DFT results

With r²SCAN, we obtain for interstitial H near the interface of SiO2 on relaxed Si0.25Ge0.75(001) (1.0 Å into the amorphous SiO2 from interface 2, bonded to 1 Ge + 1 Si at charge +1, bonded to 1 Si at charge -1) (remark: one site in one model; shallow levels aren't counted; its depth differs with its charge) an equilibrium charge state with EF = E_VBM of Si0.25Ge0.75 of 1 e and a thermodynamically stable charge state at EF = E_CBM in Si0.25Ge0.75 of -1 e.